Calculated properties

DFT (r2SCAN) predicts that an O atom (bonded to 1 In and 2 Ga; 3.73 Å from the defect) at interstitial H (charge -1; as a hydroxyl; nearest metals Ga at 2.3 Å, Ga at 2.7 Å, Ga at 2.7 Å, Ga at 2.7 Å and In at 2.8 Å) in amorphous In-Ga oxide (In:Ga = 1:5) (remark: such values missed their lab check; a learned potential made the glass; metals trap two of the electrons, and in HSE06 such forms are almost never as stable as charge +1; includes a lasting rearrangement of the glass; the sign means little, as η is near 1) has a nuclear quadrupole coupling constant C_Q of ¹⁷O of -4.48 MHz and a quadrupolar asymmetry of 0.93. HSE06 on r2SCAN geometries gives an O atom (bonded to 3 In and 1 Zn; 3.44 Å from the defect) at interstitial H (charge -1; as a hydroxyl; nearest metals In at 2.2 Å, In at 2.5 Å, Zn at 2.5 Å, In at 2.9 Å and Zn at 3.2 Å) in a-InZnO (In:Zn = 2:1) (remark: such values missed their lab check; a learned potential made the glass; it may ionize in a larger cell; metals trap two of the electrons, and in HSE06 such forms are almost never as stable as charge +1; the sign means little, as η is near 1) a nuclear quadrupole coupling constant C_Q of ¹⁷O of 2.38 MHz. LAK on r2SCAN geometries gives an O atom (bonded to 3 Ga; 3.70 Å from the defect) at interstitial H (charge +1; as a hydroxyl; nearest metals Ga at 2.5 Å, Ga at 2.7 Å, Ga at 2.7 Å, In at 2.7 Å and Ga at 3.3 Å) in amorphous In-Ga oxide (In:Ga = 1:2) (remark: such values missed their lab check; a learned potential made the glass) a nuclear quadrupole coupling constant C_Q of ¹⁷O of 4.97 MHz. DFT (r2SCAN) predicts that an O atom (bonded to 3 In and 1 Zn at 2.01 to 2.26 Å) in a-In–Ga–Zn–O with cation ratio In:Ga:Zn = 2:1:3 (defect-free, quenched sample 3) (remark: such values missed their lab check; a learned potential made the glass) has a nuclear quadrupole coupling constant C_Q of ¹⁷O of 2.18 MHz and a quadrupolar asymmetry of 0.30. HSE06 on r2SCAN geometries predicts that an O atom (bonded to 1 In and 2 Ga at 1.85 to 2.13 Å) in a-In–Ga–Zn–O with cation ratio In:Ga:Zn = 1:4:1 (defect-free, quenched sample 3) (remark: such values missed their lab check; a learned potential made the glass) has a nuclear quadrupole coupling constant C_Q of ¹⁷O of 5.13 MHz. LAK on r2SCAN geometries predicts that an O atom (bonded to 3 In and 1 Ga; 2.59 Å from the defect) at interstitial H (charge -1; as a hydroxyl; nearest metals In at 2.6 Å, Ga at 2.6 Å, In at 2.6 Å, In at 2.6 Å and Ga at 2.9 Å) in a-In–Ga–Zn–O with cation ratio In:Ga:Zn = 3:2:1 (remark: such values missed their lab check; a learned potential made the glass; it may ionize in a larger cell; metals trap two of the electrons, and in HSE06 such forms are almost never as stable as charge +1) has a nuclear quadrupole coupling constant C_Q of ¹⁷O of -2.82 MHz. LAK on r2SCAN geometries gives an O atom (bonded to 1 In, 1 Ga and 1 Zn; 3.28 Å from the defect) at an O vacancy holding two H (charge 0; as two H on metals; the missing O was bonded to 2 In, 1 Ga and 1 Zn; nearest metals In at 2.0 Å, Ga at 2.3 Å, Zn at 2.6 Å, In at 2.6 Å and Zn at 3.5 Å) in InGaZnO₄ in a low-density amorphous state at 4.75 g/cm³ (remark: such values missed their lab check; a learned potential made the glass; includes a lasting rearrangement of the glass) a nuclear quadrupole coupling constant C_Q of ¹⁷O of 5.28 MHz. DFT (r2SCAN) gives an O atom (bonded to 1 In, 1 Ga and 2 Zn; 3.72 Å from the defect) at an O vacancy with one H 2.7 Å away (charge -1; as H on metal; the missing O was bonded to 2 In and 2 Zn; the metals nearest to the vacant site are In at 1.7 Å, Zn at 1.9 Å, In at 2.0 Å, Zn at 2.7 Å and Ga at 3.6 Å) in a-In–Ga–Zn–O with cation ratio In:Ga:Zn = 5:1:6 (remark: such values missed their lab check; a learned potential made the glass; it may ionize in a larger cell; metals trap two of the electrons, and in HSE06 such forms are almost never as stable as charge +1) a nuclear quadrupole coupling constant C_Q of ¹⁷O of -3.12 MHz and a quadrupolar asymmetry of 0.21. HSE06 on r2SCAN geometries gives an O atom (bonded to 1 In and 2 Ga at 1.86 to 2.20 Å) in a-InGaO (In:Ga = 1:1) (defect-free, quenched sample 8) (remark: such values missed their lab check; a learned potential made the glass) a nuclear quadrupole coupling constant C_Q of ¹⁷O of 4.71 MHz. DFT (r2SCAN) predicts that an O atom (bonded to 4 In at 2.10 to 2.17 Å) in a-InZnO (In:Zn = 5:1) (defect-free, quenched sample 3) (remark: such values missed their lab check; a learned potential made the glass) has a nuclear quadrupole coupling constant C_Q of ¹⁷O of 2.04 MHz and a quadrupolar asymmetry of 0.30. HSE06 on r2SCAN geometries predicts that an O atom (bonded to 2 In and 1 Ga; 2.60 Å from the defect) at an O vacancy holding two H (charge +2; as one H on metal and a hydroxyl; the missing O was bonded to 3 In and 1 Zn; nearest metals In at 2.1 Å, In at 2.3 Å, Zn at 2.3 Å, In at 2.6 Å and Ga at 3.3 Å) in amorphous In-Ga-Zn oxide (In:Ga:Zn = 4:1:1) (remark: such values missed their lab check; a learned potential made the glass) has a nuclear quadrupole coupling constant C_Q of ¹⁷O of 3.50 MHz. HSE06 on r2SCAN geometries predicts that an O atom (bonded to 3 In; to 4 In without the defect; 3.04 Å from the defect) at an O vacancy holding one H (charge +1; as H on metal; the missing O was bonded to 3 In and 1 Ga; nearest metals Ga at 1.9 Å, In at 2.3 Å, In at 2.5 Å, In at 2.8 Å and In at 3.5 Å) in a-In–Ga–Zn–O with cation ratio In:Ga:Zn = 10:1:1 (remark: such values missed their lab check; a learned potential made the glass) has a nuclear quadrupole coupling constant C_Q of ¹⁷O of 3.67 MHz. HSE06 on r2SCAN geometries predicts that an O atom (bonded to 1 In and 2 Ga; 3.66 Å from the defect) at interstitial H (charge +1; as a hydroxyl; nearest metals Ga at 2.2 Å, In at 2.6 Å, In at 2.6 Å, In at 2.7 Å and In at 2.7 Å) in a-InGaO (In:Ga = 3:1) (remark: such values missed their lab check; a learned potential made the glass) has a nuclear quadrupole coupling constant C_Q of ¹⁷O of 5.13 MHz. HSE06 on r2SCAN geometries gives an O atom (bonded to 2 Ga and 1 Zn; 2.29 Å from the defect) at interstitial H (charge -1; as a hydroxyl; nearest metals Ga at 2.2 Å, Zn at 2.5 Å, Ga at 2.5 Å, Ga at 2.7 Å and Ga at 3.1 Å) in a-GaZnO (Ga:Zn = 5:1) (remark: such values missed their lab check; a learned potential made the glass; metals trap two of the electrons; includes a lasting rearrangement of the glass) a nuclear quadrupole coupling constant C_Q of ¹⁷O of 5.87 MHz. LAK on r2SCAN geometries gives an O atom (bonded to 2 Ga and 1 Zn; 3.12 Å from the defect) at an O vacancy holding two H (charge 0; as two H on metals; the missing O was bonded to 2 Ga and 1 Zn; nearest metals Ga at 1.7 Å, Ga at 2.0 Å, Zn at 2.4 Å, Zn at 3.0 Å and Zn at 3.3 Å) in a-GaZnO (Ga:Zn = 1:1) (remark: such values missed their lab check; a learned potential made the glass) a nuclear quadrupole coupling constant C_Q of ¹⁷O of 5.05 MHz. DFT (r2SCAN) predicts that an O atom (bonded to 2 In and 1 Ga; 2.67 Å from the defect) at interstitial H (charge -1; as H on metal; nearest metals In at 2.0 Å, In at 2.0 Å, Ga at 2.6 Å, Zn at 3.2 Å and In at 3.3 Å) in a-In–Ga–Zn–O with cation ratio In:Ga:Zn = 2:3:1 (remark: such values missed their lab check; a learned potential made the glass; usually not the lowest form at this charge) has a nuclear quadrupole coupling constant C_Q of ¹⁷O of 3.35 MHz and a quadrupolar asymmetry of 0.55. DFT (r2SCAN) predicts that an O atom (bonded to 4 Zn; 1.99 Å from the defect) at interstitial H (charge -1; as a hydroxyl; nearest metals Zn at 2.6 Å, Zn at 2.6 Å, In at 2.7 Å, In at 2.7 Å and Zn at 3.0 Å) in amorphous In-Zn oxide (In:Zn = 1:1) (remark: such values missed their lab check; a learned potential made the glass; it may ionize in a larger cell; metals trap two of the electrons, and in HSE06 such forms are almost never as stable as charge +1; includes a lasting rearrangement of the glass) has a nuclear quadrupole coupling constant C_Q of ¹⁷O of -2.04 MHz and a quadrupolar asymmetry of 0.82. HSE06 on r2SCAN geometries gives an O atom (bonded to 4 Zn; 3.53 Å from the defect) at an O vacancy (charge 0; the missing O was bonded to 1 Ga and 2 Zn; nearest metals Zn at 1.3 Å, Ga at 1.6 Å, Zn at 2.2 Å, Zn at 3.4 Å and Ga at 3.4 Å) in a-GaZnO (Ga:Zn = 1:2) (remark: such values missed their lab check; a learned potential made the glass) a nuclear quadrupole coupling constant C_Q of ¹⁷O of 1.29 MHz. LAK on r2SCAN geometries predicts that an O atom (bonded to 1 In, 1 Ga and 2 Zn; 3.77 Å from the defect) at interstitial H (charge -1; as a hydroxyl; nearest metals In at 2.6 Å, In at 2.6 Å, Zn at 2.8 Å, In at 2.9 Å and Zn at 3.1 Å) in a-In–Ga–Zn–O with cation ratio In:Ga:Zn = 2:1:2 (remark: such values missed their lab check; a learned potential made the glass; it may ionize in a larger cell; metals trap two of the electrons, and in HSE06 such forms are almost never as stable as charge +1) has a nuclear quadrupole coupling constant C_Q of ¹⁷O of 2.34 MHz. DFT (r2SCAN) gives an O atom (bonded to 2 Ga and 1 Zn at 1.80 to 2.01 Å) in a-GaZnO (Ga:Zn = 2:1) (defect-free, quenched sample 3) (remark: such values missed their lab check; a learned potential made the glass) a nuclear quadrupole coupling constant C_Q of ¹⁷O of 4.59 MHz and a quadrupolar asymmetry of 0.64. HSE06 on r2SCAN geometries gives an O atom (neighbours Ga at 1.81 Å (which has 5 O), Zn at 1.87 Å (5 O), Zn at 2.01 Å (4 O); 3.03 Å from the defect) at an O vacancy holding one H (charge +1; as H on metal; the missing O was bonded to 3 Ga; nearest metals Ga at 1.8 Å, Ga at 1.8 Å, Ga at 3.3 Å, Ga at 3.4 Å and Ga at 3.4 Å) in a-In–Ga–Zn–O with cation ratio In:Ga:Zn = 1:3:2 (remark: such values missed their lab check; a learned potential made the glass) a nuclear quadrupole coupling constant C_Q of ¹⁷O of -2.78 MHz and a quadrupolar asymmetry of 0.62. HSE06 on r2SCAN geometries gives an O atom (bonded to 3 In and 1 Ga; 2.48 Å from the defect) at interstitial H (charge +1; as a hydroxyl; nearest metals In at 2.6 Å, In at 2.6 Å, In at 2.8 Å, Ga at 2.8 Å and Ga at 3.0 Å) in a-InGaO (In:Ga = 2:1) (remark: such values missed their lab check; a learned potential made the glass) a nuclear quadrupole coupling constant C_Q of ¹⁷O of -2.28 MHz. DFT (r2SCAN) gives an O atom (bonded to 1 Ga and 3 Zn; 2.76 Å from the defect) at an O vacancy holding two H (charge 0; as two H on metals; the missing O was bonded to 1 Ga and 3 Zn; nearest metals Ga at 1.6 Å, Zn at 2.1 Å, Zn at 2.2 Å, Zn at 2.7 Å and Zn at 3.4 Å) in a-In–Ga–Zn–O with cation ratio In:Ga:Zn = 1:3:6 (remark: such values missed their lab check; a learned potential made the glass) a nuclear quadrupole coupling constant C_Q of ¹⁷O of 2.64 MHz and a quadrupolar asymmetry of 0.83. LAK on r2SCAN geometries predicts that an O atom (bonded to 2 In and 2 Zn; 3.08 Å from the defect) at interstitial H (charge +1; as a hydroxyl; nearest metals Zn at 2.3 Å, Zn at 2.5 Å, Zn at 2.5 Å, In at 2.6 Å and Zn at 2.7 Å) in a-InZnO (In:Zn = 1:2) (remark: such values missed their lab check; a learned potential made the glass; the sign means little, as η is near 1) has a nuclear quadrupole coupling constant C_Q of ¹⁷O of -1.71 MHz.